Computed values

At the HSE06 level, Ag2(ClO4)(SCN) (space group C2/c) shows a calculated band gap of 4.04 eV.